Computed values

Q: What does RPBE on r2SCAN geometries give for vacancy-mediated migration of cobalt in RuAl (ruthenium aluminide) (Pm3̄m) (on Ru's site, paired with a vacancy of Ru) (remark: the same calculation in r2SCAN missed its lab check; an upper bound)?
A: The activation energy of diffusion at a fixed vacancy concentration is 2.06 eV.

Q: What does B2GP-PLYP-D3(BJ)//ωB97X-D3(BJ) give for the gas-phase dissociation SeMe(iPr) → Se(iPr) + CH3 (remark: not checked against measurements)?
A: The bond dissociation energy at 0 K is 2.57 eV.

Task: estimate the transition-state theory on ωB97M-V//PBE0-D3(BJ) result for the gas-phase reaction GeMe3(NMe2) → GeHMe3 + MeN=CH2 (remark: not checked against measurements).
Answer: log10 of the high-pressure rate constant in s⁻¹ (200 °C) -24.1, log10 of the high-pressure rate constant in s⁻¹ (300 °C) -17.5 and log10 of the high-pressure rate constant in s⁻¹ (400 °C) -12.9

Q: What does transition-state theory on rev-vdW-DF2//r2SCAN+rVV10 give for the reaction [C5H7O2]* + RuCp2 → C5H5* + [C5H7O2]Ru(C5H5) (RuCp2 = bis(cyclopentadienyl)ruthenium) at a full inhibitor layer of acetylacetone (enol) (bound by Hacac + NH2* → C5H7O2* + NH3; 3.4 per nm²), less one molecule per cell, on a-Si₃N₄ with 4.3 NH₂/nm² and 4.3 NH/nm² (1.16 nm² cell, gas at 10 Pa) (remark: not checked against measurements; from a constrained structure, not a true saddle; its edge-sharing tetrahedra may be unusually reactive; one patch of a glass that a learned potential made; the slab has a lower form; with estimated vibrations)?
A: The log10 of the rate constant of the reaction from the adsorbed state in s⁻¹ (250 °C) is -41.6.

Q: What does DD-RSH-CAM give for Cu on Zr's site in ZrO2 (P42/nmc) (remark: less sure for a partly filled d or f shell; this method missed its lab check)?
A: The transition level above valence band (-2/-3) is 5.15 eV and the transition level below conduction band (-2/-3) is 1.51 eV.

Q: What does r2SCAN ΔSCF on r2SCAN+rVV10 geometries give for a surface Mo atom (bonded to O and 10 Mo, and to O of the adsorbate; 1.1 Å below the adsorbate-free surface's top heavy atom) beside intact adsorbed SiMe3(OMe) on Mo(110) with half a monolayer of O adsorbed at three-fold hollows in a (2×1) pattern (coverage 0.89 per nm²) (remark: its lab check passed, but had no case like this; at best metastable, as a reacted form is lower)?
A: The core-level Mo 3d5/2 binding energy (from the Fermi level, calibrated to one measured line) is 228.20 eV, the core-level Mo 3d5/2 binding-energy shift (relative to the substrate's own line) is 0.30 eV, the initial-state part of the Mo 3d5/2 shift (relative to the substrate's own line) is 0.46 eV and the final-state (screening) part of the Mo 3d5/2 shift (relative to the substrate's own line) is -0.16 eV.

Task: estimate the RPBE//rev-vdW-DF2 result for TiCl₃ on Al-terminated gamma-TiAl(110) (remark: the same calculation in rev-vdW-DF2 missed its lab check on binding energies; may include the slab's own magnetism).
Answer: harmonic free energy of adsorption at 10 Pa (200 °C) -0.38 eV, harmonic free energy of adsorption at 10 Pa (300 °C) -0.11 eV and harmonic free energy of adsorption at 10 Pa (400 °C) 0.16 eV

Task: estimate the PBEsol ΔSCF on r2SCAN+rVV10 geometries result for a Cl atom (in Cl2Zr; bonded to Zr; one of 2 alike) of reacted ZrCl4 (split into Cl2Zr (on Si) and 2 × Cl (on Si)) on pristine p(2×2)-reconstructed Si(100) with buckled dimers (coverage 0.85 per nm²) (remark: its lab check passed, but had no case like this; other products may be lower).
Answer: core-level Cl 2p3/2 binding energy (from the vacuum level of the adsorbate-free surface, calibrated to one measured line) 203.85 eV

Q: What does HSE06 on r2SCAN geometries give for a Ga atom (bonded to 4 O; 3.46 Å from the defect) at an O vacancy (charge 0; the missing O was bonded to 1 Ga and 2 Zn; nearest metals Zn at 1.4 Å, Ga at 1.5 Å, Zn at 2.2 Å, Ga at 3.2 Å and Ga at 3.5 Å) in amorphous Ga-Zn-O with Ga:Zn = 1:2 (remark: such values missed their lab check; a learned potential made the glass)?
A: The quadrupole coupling C_Q of ⁷¹Ga is -10.4 MHz.

Q: What does ωB97M-V//r2SCAN+rVV10 give for atomic H adsorbed on diamond(111), with one H on each top C atom (coverage 1.14 per nm²) (remark: not checked against measurements)?
A: The adsorption energy (negative if bound) is 0.10 eV and the adsorption energy (against half a free H2 molecule) is 2.45 eV.

Q: What does r2SCAN meta-GGA give for N occupying the oxygen site in a-InGaZnO₄ (charge +1, as N bonded to an O, with O bonded to Zn at 2.07 Å, In at 2.17 Å, Zn at 2.46 Å, and N bonded to Zn at 1.89 Å, Zn at 1.93 Å, Zn at 1.96 Å) (remark: a learned potential made the glass)?
A: The O-N bond length is 1.530 Å, the highest harmonic wavenumber of the defect's atoms, with the host held is 765 cm-1, the Bader charge of that O is -0.89 e and the Bader charge of that N is -0.87 e.

Task: estimate the r2SCAN with HSE06 band edges result for lithium in an interstitial position (Liᵢ) in 4H-silicon carbide (P6₃mc) (remark: a lower state may be missing).
Answer: highest stable charge 1 e and lowest stable charge 0.00 e

Q: What does HSE06 hybrid DFT give for gold in an interstitial position (Auᵢ) in monoclinic hafnia (charge +2, spin 1/2, about Ci symmetry, nucleus: Hf with 7 O at 2.04 to 2.22 Å, 2.99 Å from the atom with the most spin, mean of 2 alike) (remark: hardly checked against measurements for such a metal; this charge is never the stable one; the isotropic part lacks core polarization)?
A: The isotropic ¹⁷⁷Hf hyperfine coupling a is -5.54 MHz and the axial ¹⁷⁷Hf hyperfine coupling b (A∥ = a + 2b) is -0.26 MHz.

Q: What does rev-vdW-DF2 give for SiF₃CH₃ adsorbed on the (101̄2) facet of NbSi₂ with Si as the terminating layer (remark: this method missed its lab check)?
A: The adsorption energy (negative if bound) is -0.31 eV and the formation energy (against CH4(g), SiH4(g), HF(g) and H2(g)) is -4.17 eV.

Q: What does LAK + Boltzmann transport with a constant mean free path give for monoclinic cobalt diantimonide (P2₁/c) (r2SCAN structure, axes b < a < c) (remark: the same calculation in r2SCAN missed its lab check; its Fermi surface is small, so slight doping could change this greatly; a component's sign depends on the scattering that is assumed)?
A: The ordinary weak-field Hall coefficient at 295 K (negative if electron-like) (averaged over directions) is 77.0 ×10⁻¹⁰ m³/C.

Task: estimate the ωB97X-D3(BJ) result for gaseous PCl2(NHMe) (name: dichloro(methylamino)phosphine).
Answer: zero-point energy 1.608 eV